## MoRh3 in #221
PBEsol+SOC results
density of states within about 0.2 eV of the Fermi level: 0.927 states/eV per atom
mean Fermi velocity: 3.846 10⁵ m/s